Formula  Symmetry  Method  Transverse wave speed cT in a polycrystalline solid [km/s]  ΘD (elastic) [K]
Zr3TiFe2As3  Amm2  PET-OMat-S (machine-learned potential)  3.198  416.4
Mn-Fe-Co-Ni compound Mn6Fe3Co2Ni  Cm  MACE-MPA-0 (machine-learned potential)  3.417  514.3
Ta-Nb-Cr compound TaNb3Cr8  P-4m2  PET-OMat-S (machine-learned potential)  2.713  378.0
Ni-Pd-Sn compound Ni2PdSn4  P1  MACE-MPA-0 (machine-learned potential)  2.127  264.4
CdZn5Se4TeS  P3  Stillinger-Weber (force field)  2.492  287.3
CsRbAu2O2  Immm  MACE-MPA-0 (machine-learned potential)  1.224  136.1
Nb4Mo2Si3Ge  Amm2  r²SCAN  4.009  531.2
rubidium potassium vanadium chloride (RbK2V3Cl18)  Imm2  SevenNet-0 (machine-learned potential)  1.037  110.8
aluminum gallium sulfide (Al3GaS6)  Cm  SevenNet-0 (machine-learned potential)  2.596  294.1
silver tin antimonide (Ag12Sn3Sb)  Fmm2  PET-OMat-S (machine-learned potential)  1.359  169.8
Ti-Ir-Co compound Ti3IrCo2  P4/mmm  PBEsol  2.532  358.0
Co2Ni2InSnSb2  Pmm2  SevenNet-0 (machine-learned potential)  1.988  257.9
cobalt nickel platinum silicide (CoNiPtSi3)  Pm  PET-OMat-S (machine-learned potential)  2.747  394.8
Y4GeBiTe2  P2/m  PBEsol  2.418  263.3
Mo-W-Pt compound MoWPt2  C2/m  PET-OMAD-S (machine-learned potential)  2.783  375.3
RuCo3NiAg3  P1  PET-OMat-S (machine-learned potential)  2.233  310.8
Ca4In2Ga2PN3  I4mm  MACE-MPA-0 (machine-learned potential)  2.476  306.5
Mg-Y-Zn-Cd compound MgY2Zn2Cd2  C2/m  r²SCAN  2.163  256.8
AlGaSiO5  Cmc21  PBEsol  4.648  725.9
Ca3Sn2PbHg3O6Cl6  Cm  MACE-MPA-0 (machine-learned potential)  1.691  203.7
Ta-Cr-Mn compound Ta3Cr2Mn  Cmmm  PET-OMat-S (machine-learned potential)  2.503  341.4
Fe8Ga  I4/mmm  PBEsol  3.360  500.2
IrPdPtAgO6  R3  PBEsol  1.622  242.6
magnesium aluminum niobium carbide (Mg2AlNb6C3)  Cm  PET-OMAD-S (machine-learned potential)  3.678  491.1
Zr-Ti-Fe-Zn compound ZrTiFe4Zn40  F-43m  r²SCAN  2.937  403.6
SnGe3Si9C  Cm  r²SCAN  4.208  512.2
YScAlIn3Te6  C2  PET-OMAD-S (machine-learned potential)  1.838  196.7
Mo2As3P  P1  PET-OMat-S (machine-learned potential)  3.496  452.1
Cd3HgSeS3  Amm2  PBEsol  1.691  192.0
tantalum tungsten boride (TaW3B4)  Cm  MACE-MPA-0 (machine-learned potential)  3.598  541.6
niobium zirconium vanadium boride (Nb2ZrVB3)  Cm  r²SCAN  4.031  557.6
Mn-Ni-Al compound MnNi2Al3  P4/mmm  PBEsol  3.765  545.5